Computed values

* amorphous In-Ga-Zn oxide (In:Ga:Zn = 2:1:1), O atom (neighbours Ga at 1.80 Å (which has 4 O), In at 2.05 Å (6 O), In at 2.16 Å (6 O); 2.2 Å from the defect) at an O vacancy (charge +2; the missing O was bonded to 1 In and 2 Ga; nearest metals Ga at 2.3 Å, In at 2.5 Å, Ga at 2.6 Å, In at 3.1 Å and In at 3.6 Å): r²SCAN (remark: not checked against measurements; a learned potential made the glass; without the cell's charged background, about 0.2 eV higher per unit of positive charge; with the core hole its sign may differ) ΔE_B(O 1s, initial state) with respect to the pristine-film O average -0.30 eV, ΔE_B(O 1s, initial state) with respect to the same site in the defect-free cell -0.73 eV
* a-In–Ga–Zn–O with cation ratio In:Ga:Zn = 1:3:2, O atom (bonded to 1 In and 2 Ga; 3.64 Å from the defect) at an O vacancy holding one H (charge -1; as H on metal; the missing O was bonded to 3 Ga; nearest metals Ga at 1.6 Å, Ga at 1.8 Å, Ga at 2.1 Å, Ga at 3.4 Å and Ga at 3.6 Å): LAK on r²SCAN geometries (remark: such values missed their lab check; a learned potential made the glass; metals trap two of the electrons, and in HSE06 such forms are almost never as stable as charge +1) ¹⁷O quadrupolar coupling constant C_Q 2.12 MHz
* the reaction Mo(CH2CHCH2)Cp(CO)2* → Mo(CH2CHCH2)(CO)2* + (Cp)* on Mo(110) precovered with 11.4 H per nm², 1.75 nm² cell: harmonic transition-state theory on optB88-vdW//rev-vdW-DF2 (remark: the same calculation in rev-vdW-DF2 missed its lab check on clean surfaces' barriers; a lower path may have been missed; only an estimate, as no saddle converged; may be too fast, as any rise to the separated fragments isn't counted; DFT didn't follow the whole path) log10 of the reactive sticking probability at 300 °C, assuming no blocking by the layer -9.8
* clean copper (111) surface, reaction Cl* + SiMe3* → SiMe3Cl (ligand's removal by a reducing agent's fragment; following SiMe3Cl → SiMe3* + Cl*; the grafted Si is bonded to three Cu of the surface), 0.88 nm² supercell: RPBE//r²SCAN+rVV10 (remark: not checked against measurements) energy change of reaction, final state = separated products -0.79 eV, reaction energy with products still adsorbed -0.39 eV, desorption energy of the gaseous product -0.39 eV
* a-HfO2 with an OH site density of 6.7 sites/nm², reaction C3H9OSi* + H2O → C3H10OSi + OH* at a full inhibitor layer of chlorotrimethylsilane (bound by SiMe3Cl + H* → SiC3H9* + HCl; 2.5 per nm²), cell footprint 1.19 nm², gas pressure set to 10 Pa: transition-state theory on HSE06-D3(BJ)//r²SCAN+rVV10 (remark: r2SCAN+rVV10 missed its lab check on layers' densities and losses; one patch of a glass that a learned potential made) Arrhenius parameter E_a for the rate constant from the adsorbed state at 250 °C 0.97 eV, log10 of the first-order rate constant for reaction of the adsorbed species, in s⁻¹, at 250 °C 3.0, log10 of the backward rate constant (s⁻¹) at 250 °C 8.8, E_a for desorption of the gaseous product (Arrhenius, 250 °C) 0.64 eV, log10 of the rate coefficient for desorption of the gaseous product in s⁻¹ at 250 °C 11.0, log10 of the fraction of impinging molecules that react at 250 °C -6.0
* gas-phase WI3 fragmenting into WI2 and atomic iodine: CCSD(T)//ωB97X-D3(BJ) (remark: not checked against measurements) 0 K bond dissociation energy 3.00 eV
* molybdenum(IV) bromide (space group C2/m): r²SCAN+rVV10//rev-vdW-DF2 (remark: not checked against measurements; open d shells are described poorly without a U) harmonic-phonon reaction free energy for formation from solid Mo and Br2 gas (200 °C, 1 bar) -0.554 eV atom⁻¹, harmonic-phonon reaction free energy for formation from solid Mo and Br2 gas (300 °C, 1 bar) -0.490 eV atom⁻¹, harmonic-phonon reaction free energy for formation from solid Mo and Br2 gas (400 °C, 1 bar) -0.427 eV atom⁻¹
* lanthanum nickel borocarbide (space group I4/mmm), r²SCAN geometry: HSE ρ₀λ product along a (constant mean free path approximation) 10.1 ×10⁻¹⁶ Ω m², ρ₀λ product along c (constant mean free path approximation) 21.2 ×10⁻¹⁶ Ω m², constant-mean-free-path ρλ (harmonic mean over the three principal axes) 12.2 ×10⁻¹⁶ Ω m²
* Ga2O3 with an amorphous structure, Ga atom (bonded to 5 O; 3.46 Å from the defect) at interstitial H (charge -1; as H on metal; nearest metals Ga at 1.6 Å, Ga at 2.8 Å, Ga at 2.9 Å, Ga at 3.0 Å and Ga at 3.2 Å): r²SCAN (remark: not checked against measurements; a learned potential made the glass; usually not the lowest form at this charge; without the cell's charged background, about 0.2 eV higher per unit of positive charge; with the core hole its sign may differ) ΔE_B(Ga 1s, initial state) with respect to the pristine-film Ga average -0.04 eV, ΔE_B(Ga 1s, initial state) with respect to the same site in the defect-free cell -0.27 eV
* amorphous Hf2Si2O5N2, reaction Si-N + H2O → Si-OH + H-N of one molecule with one Si-N bond, at one 1.78 Å bond picked for a low transition state and for a low product, with the attacked Si bonded to 3 O and 1 N, and the leaving N to 3 Si at angles of 116° and 120° to the bond: r²SCAN+rVV10 (remark: a learned potential made the glass) calculated band gap at Γ of the host cell before the molecule is added 3.23 eV, calculated HOMO–LUMO gap of the reactant-complex cell at Γ 3.26 eV, calculated electronic gap of the cell at k = 0 in the transition state (TS) 3.24 eV, calculated zone-centre energy gap of the cell at the product geometry 3.20 eV
* P42/nmc tetragonal Hf0.5Zr0.5O2, Er on 6.25% of cation sites, compensating O vacancies on 1.56% of O sites, in-plane lattice fixed to the polar phase's (001) plane at -2% biaxial strain, most stable orientation of this phase, one Hf15Zr15Er2O63 special quasirandom structure: r²SCAN+rVV10 average Born effective charge of Er 3.98 e, average Born effective charge of Hf 5.29 e, average Born effective charge of Zr 5.42 e, average Born effective charge of O -2.68 e
* decomposition of adsorbed Ni(CO)4 to adsorbed Ni(CO)3 and adsorbed CO on Ni/Si-terminated NiSi(111): harmonic transition-state theory on optB88-vdW//rev-vdW-DF2 (remark: the same calculation in rev-vdW-DF2 missed its lab check on barriers) log10 k_fwd (s⁻¹) at 200 °C 10.3, log10 k_fwd (s⁻¹) at 300 °C 10.8, log10 k_fwd (s⁻¹) at 400 °C 11.1, log10 of the reverse rate constant in s⁻¹ at 300 °C, per site at unit coverages 4.2, common logarithm of the reaction probability per molecule striking the surface from the gas at 300 °C 0.0
* substitutional Ir on the Ta site in amorphous TaC, sample mean, one value per site: RPBE on r²SCAN geometries (remark: not checked against measurements; a learned potential made the glass; some hops don't start from their lowest state; sites were chosen for an easy hop of the host's atom) migration barrier into a neighboring Ta vacancy 0.65 eV
* vacant O site near the junction of GeO2 with the (001) surface of Ge, at a depth of 2.5 Å in amorphous GeO2 from interface 2, 2-fold coordinated by Ge: HSE (remark: one site in one model; one charge is only metastable; this method missed its lab check) trap energy E_T − E_V for the 0/-1 transition, referenced to the Ge valence band 1.19 eV, distance of the (0/-1) trap level below E_C of Ge -0.52 eV, 0/-1 trap level above the valence band edge of amorphous GeO2 4.43 eV, depth of the (0/-1) defect level below the conduction band edge of amorphous GeO2 0.75 eV
* bare TiN(100), reaction MoO2Cl2 → MoO2Cl* + Cl* at a full inhibitor layer of benzotriazole (bound by benzotriazole → C6H4N3* + ½ H2; 5.0 per nm²), 1.78 nm² cell: r²SCAN+rVV10 (remark: its electronic state is in doubt) reacting Mo···Cl separation at the transition state 2.90 Å, reacting Cl···Ti separation at the transition state 2.94 Å
* aqueous oxidation of the Si-H bond of Si(OH)-H on an edge of a ten-atom cage cut from silicon and capped with H, as on a (100) face (a cluster model of silicon) by H2O2, explicit solvation by 3 extra waters, 1 molar etchant, oxidation in more than one elementary step: PBE0-D3(BJ)/SMD//B3LYP-D4 (remark: this method missed its lab check; in ωB97M-V/SMD it lies below a neighboring minimum, so is no barrier from that side) relative Gibbs energy of TS1 (Si-O bond forming and H transfer, 25 °C, separated reactants taken as zero) 68.1 kJ/mol
* I_Nb in the outermost atomic layer of Nb(110), I moves off-site on relaxation: rev-vdW-DF2 vertical offset of I above the highest atoms of the clean substrate 1.73 Å, off-centre displacement of the iodine atom 1.98 Å, r(I–nearest Nb) 2.89 Å, Bader net atomic charge Q(I) -0.58 e, maximum relaxation distance of any host atom 0.13 Å
* F/C54-TiSi2(131) (atomic adlayer, Si/Ti-terminated surface, a < b < c), supercell area of 1.11 nm²: RPBE//rev-vdW-DF2 (remark: not checked against measurements) average formation energy per adsorbate at a coverage of 0.9 nm⁻², relative to gas-phase F2 -4.47 eV, average formation energy per adsorbate at a coverage of 3.6 nm⁻², relative to gas-phase F2 -4.15 eV, average formation energy per adsorbate at a coverage of 5.4 nm⁻², relative to gas-phase F2 -3.92 eV, average formation energy per adsorbate at a coverage of 7.2 nm⁻², relative to gas-phase F2 -3.79 eV, average formation energy per adsorbate at a coverage of 9.0 nm⁻², relative to gas-phase F2 -3.73 eV, average formation energy per adsorbate at a coverage of 10.9 nm⁻², relative to gas-phase F2 -3.66 eV
* In-Zn-O in the amorphous phase (In:Zn at. ratio 1:1), O atom (bonded to 1 In and 4 Zn; 2.67 Å from the defect) at interstitial H (charge -1; as a hydroxyl; nearest metals Zn at 2.5 Å, Zn at 2.5 Å, Zn at 2.6 Å, In at 2.6 Å and In at 2.6 Å): HSE06 on r²SCAN geometries (remark: such values missed their lab check; a learned potential made the glass; metals trap two of the electrons, and in HSE06 such forms are almost never as stable as charge +1) ¹⁷O quadrupolar coupling constant C_Q 3.26 MHz
* melt-quenched amorphous InGaZnO4 (quench rate 3 K/ps), O atom (bonded to 1 Ga and 2 Zn; 1.73 Å from the defect) at interstitial H (charge +1; as a hydroxyl; nearest metals Ga at 2.3 Å, Zn at 2.4 Å, Zn at 2.5 Å, Ga at 2.6 Å and Zn at 3.2 Å): r²SCAN (remark: not checked against measurements; a learned potential made the glass; without the cell's charged background, about 0.2 eV higher per unit of positive charge; with the core hole its sign may differ) ΔE_B(O 1s, initial state) with respect to the pristine-film O average 0.29 eV, ΔE_B(O 1s, initial state) with respect to the same site in the defect-free cell 0.42 eV
* a-SiO2 terminated by OH at an areal density of 4.1 nm⁻², band of the rock of CH2 bonded to C and N (mixed with the rock of CH3 bonded to C; the lower in wavenumber of 2 such; 3 modes per cell) at the reacting site before the step O-H* + O-Hf(NEtMe)3* → (O)2Hf(NEtMe)2* + HNEtMe (earlier: Hf(NEtMe)4 binds at O-H and loses NEtMe as HNEtMe), 1.5 nm² surface cell: r²SCAN+rVV10 (remark: not checked against measurements; one small patch, and a learned potential made the glass) I_IR per cell (E ⊥ surface) 1.8 km/mol
* the reaction cyclo[CH(SiH3)CHCHCHCH]* → (Cp)* + SiH3* on Ni-terminated δ-Ni2Si(100) (axes b < a < c): harmonic transition-state theory on rev-vdW-DF2 (remark: this method missed its lab check on barriers; it probably has a faster way to split) log10 k_fwd (s⁻¹) at 200 °C 1.4, log10 k_fwd (s⁻¹) at 300 °C 3.7, log10 k_fwd (s⁻¹) at 400 °C 5.3, log10 of the reverse rate constant in s⁻¹ at 300 °C, per site at unit coverages -0.3, common logarithm of the reaction probability per molecule striking the surface from the gas at 300 °C 0.0
* stack of HfO2 (monoclinic, (010) orientation) between TiN(001) electrodes with its oxygen content raised by 3.7 atoms/nm², Ti atom (bonded to 2 O at 1.88 to 2.03 Å and 5 N at 2.11 to 2.56 Å; bonded to the added O; 0.4 Å outside the electrode's outer plane) at interstitial O (1.7 Å into the monoclinic HfO2(010) from the electrode's outer plane) in a stack: r²SCAN (remark: one small model of the interface; includes a wider rearrangement of the stack) q_Bader(Ti) in the ground state 2.12 e
* dissociation of adsorbed Rh(CH2CHCH2)3 into adsorbed Rh(CH2CHCH2)2(CH2CHCH) and H on H-precovered Rh(111) (12.7 H atoms per nm²), supercell area of 1.57 nm²: rev-vdW-DF2 d_TS(C-H), breaking bond 1.46 Å, TS imaginary mode frequency with a frozen slab (absolute value) 413 cm-1, transition-state net Bader charge of the adsorbate 0.21 e, zero-point vibrational energy correction to the forward reaction barrier -0.15 eV